Calculations on a Ga atom (bonded to 5 O; 3.72 Å from the defect) at an O vacancy holding one H (charge -1; as H on metal; the missing O was bonded to 2 Ga and 1 Zn; nearest metals Ga at 1.4 Å, Ga at 2.1 Å, Zn at 2.6 Å, Ga at 2.9 Å and Ga at 3.1 Å) in amorphous In-Ga-Zn-O (In:Ga:Zn = 1:2:1) with DFT (r2SCAN) (remark: not checked against measurements; a learned potential made the glass; it may ionize in a larger cell; metals trap two of the electrons, and in HSE06 such forms are almost never as stable as charge +1; without the cell's charged background, about 0.2 eV higher per unit of positive charge; with the core hole its sign may differ) yield an initial-state chemical shift of the Ga 1s binding energy from its mean in the defect-free film of -0.18 eV and a Ga 1s binding energy shift in the initial-state approximation, relative to the same atom without the defect of -0.03 eV.

With DFT (r2SCAN), we obtain for a Ga atom (bonded to 4 O; 3.81 Å from the defect) at interstitial H (charge -1; as a hydroxyl; nearest metals Ga at 2.5 Å, In at 2.7 Å, Ga at 2.7 Å, Ga at 2.9 Å and Ga at 2.9 Å) in amorphous In-Ga-O with In:Ga = 1:5 (remark: not checked against measurements; a learned potential made the glass; metals trap two of the electrons, and in HSE06 such forms are almost never as stable as charge +1; without the cell's charged background, about 0.2 eV higher per unit of positive charge; with the core hole its sign may differ) an initial-state chemical shift of the Ga 1s binding energy from its mean in the defect-free film of -0.15 eV and a Ga 1s binding energy shift in the initial-state approximation, relative to the same atom without the defect of -0.05 eV.

With DFT (r2SCAN), we obtain for a Ga atom (bonded to 4 O; 3.27 Å from the defect) at an O vacancy holding two H (charge 0; as two H on metals; the missing O was bonded to 1 Ga and 3 Zn; nearest metals Ga at 1.8 Å, Zn at 2.0 Å, Zn at 2.7 Å, Zn at 2.8 Å and Zn at 3.1 Å) in amorphous Ga-Zn-O with Ga:Zn = 1:5 (remark: not checked against measurements; a learned potential made the glass; with the core hole its sign may differ) an initial-state chemical shift of the Ga 1s binding energy from its mean in the defect-free film of 0.05 eV and a Ga 1s binding energy shift in the initial-state approximation, relative to the same atom without the defect of 0.20 eV.

With DFT (r2SCAN), we obtain for a Ga atom (bonded to 4 O; 3.04 Å from the defect) at an O vacancy holding one H (charge +1; as H on metal; the missing O was bonded to 1 Ga and 2 Zn; nearest metals Zn at 1.7 Å, Zn at 2.0 Å, Ga at 2.9 Å, Ga at 3.0 Å and Ga at 3.4 Å) in amorphous Ga-Zn-O with Ga:Zn = 1:1 (remark: not checked against measurements; a learned potential made the glass; without the cell's charged background, about 0.2 eV higher per unit of positive charge; with the core hole its sign may differ) an initial-state chemical shift of the Ga 1s binding energy from its mean in the defect-free film of 0.56 eV and a Ga 1s binding energy shift in the initial-state approximation, relative to the same atom without the defect of 0.12 eV.

With DFT (r2SCAN), we obtain for a Ga atom (bonded to 4 O; 3.31 Å from the defect) at interstitial H (charge -1; as H on metal; nearest metals Ga at 1.6 Å, Ga at 1.8 Å, Zn at 2.8 Å, Ga at 3.1 Å and In at 3.2 Å) in amorphous In-Ga-Zn-O (In:Ga:Zn = 1:4:1) (remark: not checked against measurements; a learned potential made the glass; usually not the lowest form at this charge; without the cell's charged background, about 0.2 eV higher per unit of positive charge; with the core hole its sign may differ) an initial-state chemical shift of the Ga 1s binding energy from its mean in the defect-free film of 0.38 eV and a Ga 1s binding energy shift in the initial-state approximation, relative to the same atom without the defect of -0.01 eV.

Calculations on a Ga atom (bonded to 4 O; 3.39 Å from the defect) at an O vacancy (charge +2; the missing O was bonded to 2 Ga and 1 Zn; nearest metals Ga at 2.0 Å, Ga at 2.3 Å, Zn at 2.5 Å, Ga at 3.1 Å and Ga at 3.4 Å) in amorphous Ga-Zn oxide (Ga:Zn = 2:1) with DFT (r2SCAN) (remark: not checked against measurements; a learned potential made the glass; includes a lasting rearrangement of the glass; without the cell's charged background, about 0.2 eV higher per unit of positive charge; with the core hole its sign may differ) yield an initial-state chemical shift of the Ga 1s binding energy from its mean in the defect-free film of 0.37 eV and a Ga 1s binding energy shift in the initial-state approximation, relative to the same atom without the defect of -0.20 eV.

With DFT (r2SCAN), we obtain for a Ga atom (bonded to 5 O; 3.55 Å from the defect) at an O vacancy (charge 0; the missing O was bonded to 4 Zn; nearest metals Zn at 1.5 Å, Zn at 1.6 Å, Zn at 1.9 Å, Zn at 2.2 Å and Zn at 3.1 Å) in amorphous Ga-Zn-O with Ga:Zn = 1:2 (remark: not checked against measurements; a learned potential made the glass; with the core hole its sign may differ) an initial-state chemical shift of the Ga 1s binding energy from its mean in the defect-free film of 0.18 eV and a Ga 1s binding energy shift in the initial-state approximation, relative to the same atom without the defect of 0.00 eV.

Calculations on a Ga atom (bonded to 4 O; to 5 O without the defect; 3.51 Å from the defect) at interstitial H (charge -1; as H on metal; nearest metals Zn at 1.6 Å, Ga at 1.7 Å, Ga at 3.2 Å, Ga at 3.5 Å and Zn at 3.6 Å) in amorphous In-Ga-Zn-O (In:Ga:Zn = 2:3:1) with DFT (r2SCAN) (remark: not checked against measurements; a learned potential made the glass; usually not the lowest form at this charge; without the cell's charged background, about 0.2 eV higher per unit of positive charge; with the core hole its sign may differ) yield an initial-state chemical shift of the Ga 1s binding energy from its mean in the defect-free film of -0.49 eV and a Ga 1s binding energy shift in the initial-state approximation, relative to the same atom without the defect of -0.35 eV.

Calculations on a Ga atom (with a share of the trapped electrons; neighbours O at 1.85, 1.89 and 1.94 Å; nearest metal Ga at 2.42 Å; 1.59 Å from the defect) at an O vacancy holding one H (charge -1; as H on metal; the missing O was bonded to 2 Ga and 1 Zn; nearest metals Ga at 1.6 Å, Ga at 1.6 Å, Zn at 2.3 Å, Ga at 2.9 Å and Ga at 3.1 Å) in amorphous Ga-Zn-O with Ga:Zn = 5:1 with DFT (r2SCAN) (remark: not checked against measurements; a learned potential made the glass; metals trap two of the electrons; without the cell's charged background, about 0.2 eV higher per unit of positive charge; with the core hole its sign may differ) yield an initial-state chemical shift of the Ga 1s binding energy from its mean in the defect-free film of 0.03 eV and a Ga 1s binding energy shift in the initial-state approximation, relative to the same atom without the defect of -0.02 eV.

Calculations on a Ga atom (bonded to 4 O; 2.90 Å from the defect) at an O vacancy (charge +2; the missing O was bonded to 1 In and 2 Ga; nearest metals In at 2.4 Å, Ga at 2.9 Å, In at 3.3 Å, Ga at 3.4 Å and Ga at 3.5 Å) in amorphous In-Ga-O with In:Ga = 1:1 with DFT (r2SCAN) (remark: not checked against measurements; a learned potential made the glass; includes a lasting rearrangement of the glass; without the cell's charged background, about 0.2 eV higher per unit of positive charge; with the core hole its sign may differ) yield an initial-state chemical shift of the Ga 1s binding energy from its mean in the defect-free film of 0.52 eV and a Ga 1s binding energy shift in the initial-state approximation, relative to the same atom without the defect of 0.39 eV.

With DFT (r2SCAN), we obtain for a Ga atom (bonded to 4 O; 3.55 Å from the defect) at interstitial H (charge +1; as a hydroxyl; nearest metals Zn at 2.2 Å, Zn at 2.4 Å, In at 2.6 Å, Zn at 2.6 Å and Ga at 2.9 Å) in amorphous In-Ga-Zn-O (In:Ga:Zn = 1:3:2) (remark: not checked against measurements; a learned potential made the glass; without the cell's charged background, about 0.2 eV higher per unit of positive charge; with the core hole its sign may differ) an initial-state chemical shift of the Ga 1s binding energy from its mean in the defect-free film of -0.08 eV and a Ga 1s binding energy shift in the initial-state approximation, relative to the same atom without the defect of 0.27 eV.

With DFT (r2SCAN), we obtain for a Ga atom (bonded to 4 O; 3.23 Å from the defect) at an O vacancy with one H 2.6 Å away (charge -1; as H on metal; the missing O was bonded to 2 In and 1 Ga; the metals nearest to the vacant site are In at 1.4 Å, In at 1.9 Å, Ga at 2.2 Å, In at 3.4 Å and In at 3.4 Å) in amorphous In-Ga-O with In:Ga = 2:1 (remark: not checked against measurements; a learned potential made the glass; metals trap two of the electrons, and in HSE06 such forms are almost never as stable as charge +1; without the cell's charged background, about 0.2 eV higher per unit of positive charge; with the core hole its sign may differ) an initial-state chemical shift of the Ga 1s binding energy from its mean in the defect-free film of -0.11 eV and a Ga 1s binding energy shift in the initial-state approximation, relative to the same atom without the defect of -0.09 eV.

With DFT (r2SCAN), we obtain for a Ga atom (bonded to 4 O; to 5 O without the defect; 3.75 Å from the defect) at interstitial H (charge -1; as H on metal; nearest metals In at 1.8 Å, In at 2.1 Å, Zn at 3.0 Å, In at 3.1 Å and In at 3.4 Å) in amorphous In-Ga-Zn-O (In:Ga:Zn = 4:1:1) (remark: not checked against measurements; a learned potential made the glass; usually not the lowest form at this charge; without the cell's charged background, about 0.2 eV higher per unit of positive charge; with the core hole its sign may differ) an initial-state chemical shift of the Ga 1s binding energy from its mean in the defect-free film of -0.04 eV and a Ga 1s binding energy shift in the initial-state approximation, relative to the same atom without the defect of 0.03 eV.

Calculations on a Ga atom (bonded to 4 O; 3.63 Å from the defect) at an O vacancy holding one H (charge -1; as H on metal; the missing O was bonded to 2 Ga; nearest metals Ga at 1.4 Å, Ga at 1.7 Å, Ga at 2.6 Å, In at 2.9 Å and In at 3.5 Å) in amorphous In-Ga oxide (In:Ga = 1:2) with DFT (r2SCAN) (remark: not checked against measurements; a learned potential made the glass; metals trap two of the electrons, and in HSE06 such forms are almost never as stable as charge +1; without the cell's charged background, about 0.2 eV higher per unit of positive charge; with the core hole its sign may differ) yield an initial-state chemical shift of the Ga 1s binding energy from its mean in the defect-free film of 0.43 eV and a Ga 1s binding energy shift in the initial-state approximation, relative to the same atom without the defect of 0.08 eV.